DFT results

## Hf3Ru2Pd, (101) film, about 12 Å thick ({310} on the underlying cubic axes), with Fe for the outermost Ru
r²SCAN results
remark: doubtful
E_vac − E_F: 3.9 eV

## NbWB (Cmcm), (100) surface, 6.5 Å film
PBEsol results
E_vac − E_F: 4.3 eV

## HfNbTi2C4 (Cm), (0 1 0) slab, 4.7 Å thick layer
rev-vdW-DF2 results
E_vac − E_F: 4.1 eV

## Ca4AgCuN2 (Amm2), (0 1 0) slab, 5.3 Å thick layer
r²SCAN results
E_vac − E_F: 3.0 eV

## ZrMoN (P4/nmm), (1 0 0) slab, 6.4 Å thick layer
r2SCAN+SOC results
E_vac − E_F: 3.3 eV

## MoSn5 (I4/mcm), (100) surface, 10.7 Å film
HSE06 results
E_vac − E_F: 4.5 eV

## Mg2ScSn3, (100)-oriented film, ~9 Å slab cut parallel to {110} of the tetragonal parent structure, with Zn occupying the outermost Mg sites
HISS results
E_vac − E_F: 4.2 eV

## AgSeO3 (P21/m), sheet, 2 layers
r2SCAN+rVV10 results
E_vac − E_F: 5.9 eV

## CoCu3Sn6 (P2_1/c), (0 0 1) slab, 13.7 Å thick layer
PBEsol results
E_vac − E_F: 4.3 eV

## Sc5Pt4Zn (P4/mmm), (110) surface, 9.4 Å film
PBEsol results
E_vac − E_F: 3.7 eV

## Mg3Pd2Ag3 (P-62m), (10-10) slab, 18.8 Å thick layer
LDA results
E_vac − E_F: 4.3 eV

## Cu2Al (I41/amd), (001) surface, 16.7 Å film
r2SCAN+D3(BJ)-ATM results
E_vac − E_F: 4.6 eV